First-principles data

rev-vdW-DF2 predicts that Cu/1H-TaS2 free-standing monolayer with one S2 double vacancy, both S atoms of a column removed (one Cu atom) (adsorbed state, relaxed) (remark: the same calculation in r2SCAN+rVV10 missed its lab check) has a distance from the sheet's mid-plane of 1.78 Å.
r2SCAN on HSE06 geometries gives an interstitial carbon atom complexed with an interstitial oxygen atom in silicon-I (charge +1, spin 1/2, about Cs symmetry, nucleus: Si with 4 Si at 2.32 to 2.36 Å, 3.42 Å from the atom with the most spin, mean of 2 alike) (remark: sensitive to the k-mesh) a net spin on the atom (in its Voronoi cell) of 0.040 electrons.
r2SCAN gives a tin-site vacancy complexed with an interstitial hydrogen atom in rutile tin dioxide in #136 (charge -3, C1 but nearly Cs symmetry, local vibrational mode: the 3rd highest of 3 found about its light atoms, mostly of atoms other than the defect's H, in a phonon gap) (remark: its lab check passed, but had no case like this; further local modes may be missing) an isotope shift of the harmonic wavenumber (D in place of the defect's H) of -5.4 cm-1 and a harmonic H/D wavenumber ratio (D in place of the defect's H) of 1.013.
r2SCAN+rVV10 gives (cyclopentadienyl)tris(dimethylamido)hafnium adsorbed on a full inhibitor layer of 1,3-dimethylimidazol-2-ylidene (bound by IMe + H* → C5H9N2*; 0.7 per nm²) on non-crystalline SiO2 with 4.1 surface OH groups per square nanometer (1.45 nm² of surface per supercell) (remark: not checked against measurements; one patch of a glass that a learned potential made; the slab has a lower form) a molecular adsorption energy (negative if bound) of -0.76 eV.
transition-state theory on ωB97M-V//r2SCAN+rVV10 predicts that the reaction O-H* + HfCp(NMe2)3 → O-Hf(C5H5)(NMe2)2* + HNMe2 (HfCp(NMe2)3 = (cyclopentadienyl)tris(dimethylamido)hafnium) at a full inhibitor layer of butylphosphonic acid (bound by BuPO3H2 + OH* → PC4H10O3* + H2O; 3.3 per nm²), less one molecule per cell, on amorphous HfO2 with 6.7 OH per nm² (1.19 nm² cell, gas at 10 Pa) (remark: not checked against measurements; from a constrained structure, not a true saddle; one patch of a glass that a learned potential made; with estimated vibrations) has a log10 of the net rate per site in s⁻¹, ignoring competing reactions (150 °C) of 4.1, a log10 of the net rate per site in s⁻¹, ignoring competing reactions (250 °C) of 4.0 and a log10 of the net rate per site in s⁻¹, ignoring competing reactions (350 °C) of 2.8.
a collision-limit estimate on ωB97M-V//PBE0-D3(BJ) predicts that the gas-phase reaction GaEt3(NH3) → GaEt3 + NH3 (remark: not checked against measurements) has a log10 of an upper bound on the high-pressure rate constant in s⁻¹ (200 °C) of 9.7, a log10 of an upper bound on the high-pressure rate constant in s⁻¹ (300 °C) of 11.0 and a log10 of an upper bound on the high-pressure rate constant in s⁻¹ (400 °C) of 11.8.
r2SCAN-D4//ωB97X-D3(BJ) gives the gas-phase dissociation RhCp(CO)(PH3) → RhCp(CO) + PH3 (remark: not checked against measurements; a ground state's spin is unsure) a bond dissociation energy at 0 K of 2.14 eV.
scalar-relativistic MP2 predicts that an isolated neutral Li–Nb atom pair (different orbitals for different spins, lowest state found) (remark: unlike r2SCAN's) has a net number of unpaired spins (1.5 Å apart) of 0.00 and a net number of unpaired spins (2 Å apart) of 4.
HSE06-D3(BJ)//r2SCAN+rVV10 gives tricarbonyl(cycloheptatriene)molybdenum adsorbed on a full inhibitor layer of (dimethylamino)trimethylsilane (bound by SiMe3(NMe2) + H* → SiC3H9* + C2H7N; 2.7 per nm²) on non-crystalline Al2O3 with 7.2 surface OH groups per square nanometer (1.11 nm² of surface per supercell) (remark: not checked against measurements; one patch of a glass that a learned potential made; the slab has a lower form) a molecular adsorption energy (negative if bound) of -0.87 eV.
HSE06-D3(BJ)//r2SCAN+rVV10 with a ωB97M-V cluster correction predicts that the reaction SiH4(g) → SiH3* + H* (dissociative adsorption) at the two atoms of one dimer (bare Ge and bare Ge) on 2×1-reconstructed Ge(001), otherwise Cl-terminated (slab model with a 2.56 nm² lateral cell) (remark: not checked against measurements; the adsorbed state is at another site) has an adsorption energy before reaction (negative if bound) of -0.76 eV.
r2SCAN ΔSCF gives an In atom (neighbours O at 2.09, 2.10, 2.14, 2.23, 2.26 and 2.51 Å; nearest metal Ga at 2.99 Å; 2.77 Å from the defect) at interstitial H (charge +1; as a hydroxyl; nearest metals Ga at 2.3 Å, Zn at 2.5 Å, Zn at 2.7 Å, In at 2.8 Å and In at 3.5 Å) in amorphous InGaZnO4 cooled from the melt at 270 K/ps (remark: not checked against measurements; a learned potential made the glass; includes a lasting rearrangement of the glass; without the cell's charged background, about 0.2 eV higher per unit of positive charge) a core-level In 3d binding-energy shift (relative to its element's mean in the defect-free film) of 0.05 eV.
r2SCAN+rVV10 gives K single atom + V_Se(top) + V_Se(bottom), nearest pair, in free-standing 1T-PtSe2 monolayer (transition-state structure for through-plane migration across the sheet) a deformation energy of the sheet of 2.75 eV.
HSE06 on r2SCAN geometries gives an In atom (bonded to 6 O; 3.92 Å from the defect) at interstitial H (charge -1; as H on metal; nearest metals In at 1.9 Å, In at 2.3 Å, Zn at 2.6 Å, Zn at 2.9 Å and In at 3.2 Å) in amorphous In-Zn oxide (In:Zn = 5:1) (remark: such values missed their lab check, which had only other elements; a learned potential made the glass; usually not the lowest form at this charge) a quadrupole coupling C_Q of ¹¹⁵In of -285 MHz.
r2SCAN-D4//ωB97X-D3(BJ) gives the gas-phase EI fragmentation pathway HfO(OH) + e⁻ → Hf(OH) + O⁺ + 2e⁻ (remark: not checked against measurements) a thermochemical threshold energy at 0 K of 21.44 eV.
r2SCAN gives F at the Σ11(332)[1-10] STGB in bcc Mo (solute coverage of 1.07 nm⁻²) (remark: this method missed its lab check) a segregation energy from its most stable site in bulk Mo (negative if bound) (most stable site) of -2.44 eV.
HSE06 on r2SCAN geometries gives an O atom (bonded to 1 Ga and 2 Zn at 1.84 to 1.95 Å) in amorphous 5:1:3 indium-gallium-zinc oxide (non-defective cell, melt-quench realization 3) (remark: such values missed their lab check; a learned potential made the glass) a quadrupole coupling C_Q of ¹⁷O of 4.39 MHz.